Formula; Space group; Case; Method; Result
rocksalt CrC; -; -1.6% biaxial strain parallel to (110); optB88-vdW; "density of states within about 0.2 eV of the Fermi level 0.967 states/eV per atom; mean Fermi velocity 2.581 10⁵ m/s; spin polarisation near the Fermi level 51.60 %; largest spin moment on one atom 1.437 μB"
MoTi3C2Si2; Pmm2; -; DFT (r2SCAN); density of states within about 0.2 eV of the Fermi level 0.522 states/eV per atom
trigonal Cu2AuSn2 intermetallic; No. 156; at a pressure of 3 GPa; DFT-PBEsol; density of states within about 0.2 eV of the Fermi level 0.382 states/eV per atom
trigonal RhPt2Sn2 intermetallic; No. 164; -; DFT-PBEsol; density of states within about 0.2 eV of the Fermi level 0.564 states/eV per atom
tetragonal PdGeSi; No. 107; -; DFT-PBEsol; "density of states within about 0.2 eV of the Fermi level 0.467 states/eV per atom; mean Fermi velocity 8.255 10⁵ m/s"
monoclinic nickel zinc antimonide Ni4ZnSb; No. 12; -; hybrid DFT (HSE06); density of states within about 0.2 eV of the Fermi level 0.407 states/eV per atom
Heusler FeCo2Ge; No. 225; uniaxially strained by +0.8% along [111]; hybrid DFT (HSE06); "density of states within about 0.2 eV of the Fermi level 0.117 states/eV per atom; spin polarisation near the Fermi level 99.78 %; largest spin moment on one atom 3.311 μB; energy relative to the unstrained cell 0.718 meV/atom; uniaxial stress, positive in tension 2.487 GPa"
orthorhombic strontium gallium germanide Sr2GaGe; No. 38; -; DFT (r2SCAN); "density of states within about 0.2 eV of the Fermi level 0.352 states/eV per atom; mean Fermi velocity 3.729 10⁵ m/s; Drude plasma energy (mean over directions) 2.184 eV; resistivity times mean free path, ρλ (mean over directions) 42.75 10⁻¹⁶ Ω m²"
C54 TiSi2; Fddd; -3.6% biaxial strain in the (001) plane, other dimensions held; DFT (LDA); density of states within about 0.2 eV of the Fermi level 0.363 states/eV per atom
cubic LaYAuZn intermetallic; No. 216; -; hybrid DFT (HSE06); "density of states within about 0.2 eV of the Fermi level 0.609 states/eV per atom; mean Fermi velocity 5.118 10⁵ m/s"
Au2Pt; Immm; -; DFT (r2SCAN); "density of states within about 0.2 eV of the Fermi level 0.370 states/eV per atom; mean Fermi velocity 8.450 10⁵ m/s; Drude plasma energy (mean over directions) 6.838 eV; resistivity times mean free path, ρλ (mean over directions) 10.01 10⁻¹⁶ Ω m²"
tetragonal TaPt intermetallic; No. 123; -; WC; "density of states within about 0.2 eV of the Fermi level 0.569 states/eV per atom; mean Fermi velocity 6.187 10⁵ m/s"
cubic zirconium silicide ZrSi; No. 225; -; DFT (r2SCAN); "density of states within about 0.2 eV of the Fermi level 0.218 states/eV per atom; mean Fermi velocity 4.669 10⁵ m/s; shear modulus (Hill average) 49.97 GPa; Young's modulus (Hill average) 131.1 GPa; elastic constant C11 263.2 GPa; elastic constant C12 42.54 GPa"
Ru2Ni3Ag; P4/mmm; -; DFT (r2SCAN); density of states within about 0.2 eV of the Fermi level 1.233 states/eV per atom
tetragonal HfTiWPd intermetallic; No. 99; -; hybrid DFT (HSE06); "density of states within about 0.2 eV of the Fermi level 0.522 states/eV per atom; mean Fermi velocity 5.130 10⁵ m/s"
tetragonal gold aluminum sulfide AuAlS2; No. 140; cell parameters taken from InAlS2; AM05; density of states within about 0.2 eV of the Fermi level 0.183 states/eV per atom
tetragonal Ag4Sc intermetallic; No. 87; -; optPBE-vdW; density of states within about 0.2 eV of the Fermi level 0.391 states/eV per atom
orthorhombic MgSn2Bi2 intermetallic; No. 36; -; hybrid DFT (HSE06); density of states within about 0.2 eV of the Fermi level 0.284 states/eV per atom
L10 VIr; No. 123; +1% biaxial strain parallel to (100); DFT-PBEsol; "density of states within about 0.2 eV of the Fermi level 1.099 states/eV per atom; mean Fermi velocity 4.477 10⁵ m/s; energy relative to the unstrained cell 4.990 meV/atom; mean in-plane stress, positive in tension 5.828 GPa"
hexagonal V4GePN2; No. 187; -; r²SCAN+rVV10; density of states within about 0.2 eV of the Fermi level 0.660 states/eV per atom
orthorhombic calcium bismuth antimonide Ca2BiSb2; No. 71; -2.4% biaxial strain parallel to (100); rMS-RPBEl; "density of states within about 0.2 eV of the Fermi level 0.395 states/eV per atom; energy relative to the unstrained cell 7.073 meV/atom; mean in-plane stress, positive in tension -1.452 GPa"
hexagonal scandium indium nitride Sc2InN; No. 194; -; HSE03; density of states within about 0.2 eV of the Fermi level 0.463 states/eV per atom
hexagonal Ti2CuAg3 intermetallic; No. 187; -1.5% biaxial strain parallel to (11-20); HSE03; "density of states within about 0.2 eV of the Fermi level 0.622 states/eV per atom; energy relative to the unstrained cell 5.186 meV/atom; mean in-plane stress, positive in tension -3.685 GPa"
rhombohedral VMo4 intermetallic; No. 166; -; hybrid DFT (HSE06); density of states within about 0.2 eV of the Fermi level 0.415 states/eV per atom